Calculated properties

PBEsol run on c-silicon, interstitial titanium atom, +1 charge state with 3 unpaired e⁻ finished: diagonal element of the isotropic on-site force-constant matrix of Ti = 12.0 eV/Å²
r2SCAN run on indium gallium zinc oxide (space group R3m, #160), titanium dopant on an indium site, ordered approximant, net defect charge +1 e finished: Ti self-force constant along the softest principal axis = 11.3 eV/Å², intermediate principal on-site spring constant k_mid of titanium = 18.3 eV/Å², largest eigenvalue of the on-site force-constant matrix of Ti = 18.3 eV/Å²